{"compound": "Sr2Pt3Sn", "space_group": "#166", "method": "DFT-PBEsol", "ab-plane ρ × λ [10⁻¹⁶ Ω m²]": 17.85, "product of resistivity and electron mean free path along the c direction [10⁻¹⁶ Ω m²]": 7.693, "Poisson's ratio (Hill)": 0.331, "longitudinal wave velocity of the polycrystalline aggregate [km s⁻¹]": 3.762, "vt (polycrystal) [km s⁻¹]": 1.891, "Debye temperature from elastic wave velocities [K]": 229.4}